ferroelectric orthorhombic hafnium(IV) oxide, Sr–Ta complex (SrHf–TaHf), charge 0, spin 1/2, about C1 symmetry, nucleus: Hf with 7 O at 2.02 to 2.25 Å, 2.08 Å from the atom with the most spin by DD-PBE0 on HSE06 geometries (remark: this charge is never the stable one; the electron may be partly the host's own) -> integrated spin magnetization in the atom's Voronoi volume -0.013 electrons
diamond cubic Si (space group Fd-3m), Au on Si's site next to Te on Si's site, charge 0, spin 1/2, about Cs symmetry, nucleus: Te with 3 Si at 2.56 to 2.57 Å and 1 Au at 2.75 Å, part of the defect, 2.75 Å from the atom with the most spin by DD-PBE0 on HSE06 geometries -> integrated spin magnetization in the atom's Voronoi volume 0.009 electrons
4H-carborundum (space group P6$_{3}$mc), substitutional Ga impurity at the Si site next to a substitutional vanadium impurity at the Si site, 4H polytype, charge -1, spin 1/2, on the hexagonal site of Si and the quasi-cubic site of Si, about Cs symmetry, nucleus: Si with 4 C at 1.85 to 1.90 Å, 3.11 Å from the atom with the most spin, mean of 2 alike by r²SCAN on HSE06 geometries -> integrated spin magnetization in the atom's Voronoi volume 0.010 electrons
zircon-type ZrSiO$_{4}$, vacancy–vacancy complex (VO–VO), charge -3, spin 1/2, about C1 symmetry, nucleus: Zr with 6 O at 2.13 to 2.72 Å and 1 Zr at 3.09 Å, 3.09 Å from the atom with the most spin by DD-PBE0 on HSE06 geometries -> integrated spin magnetization in the atom's Voronoi volume 0.195 electrons
monoclinic ZrO2 (space group P21/c), Nb on Zr's site next to Y on Zr's site, charge -1, spin 1/2, about C1 symmetry, nucleus: Nb with 7 O at 2.01 to 2.28 Å, part of the defect and with the most spin by HSE -> integrated spin magnetization in the atom's Voronoi volume 0.759 electrons, s-projected spin magnetization within the atom's PAW sphere 0.005 electrons, local p-channel spin population (PAW-sphere projection) 0.007 electrons, d-orbital spin population in the atom's PAW sphere 0.742 electrons
ordered Hf$_{0.5}$Zr$_{0.5}$O$_{2}$ (space group Pc), F–Y complex (FO–YZr), polar orthorhombic phase, Hf and Zr in alternate (001) planes, charge +1, spin 1/2, on the O site with 1 Hf and 2 Zr at a mean 2.11 Å, about C1 symmetry, nucleus: F with 1 Hf at 2.17 Å, 1 Y at 2.20 Å, 1 Zr at 2.27 Å and 1 O at 2.41 Å, part of the defect, 3.18 Å from the atom with the most spin by r²SCAN on HSE06 geometries (remark: a lower, rearranged state exists) -> integrated spin magnetization in the atom's Voronoi volume -0.001 electrons
wurtzite gallium mononitride (space group P6$_{3}$mc), substitutional Ru impurity at the Ga site (RuGa), charge -1, spin 2, about Cs symmetry, nucleus: Ru with 4 N at 2.13 to 2.16 Å, part of the defect and with the most spin by r²SCAN on HSE06 geometries (remark: the ground state is unsure) -> integrated spin magnetization in the atom's Voronoi volume 2.950 electrons
cubic diamond (carbon), vacancy–vacancy complex (VC–VC), charge -1, spin 1/2, about Cs symmetry, nucleus: C with 4 C at 1.54 to 1.55 Å, 2.46 Å from the atom with the most spin, mean of 4 alike by r²SCAN on HSE06 geometries (remark: may be spin-contaminated) -> integrated spin magnetization in the atom's Voronoi volume 0.029 electrons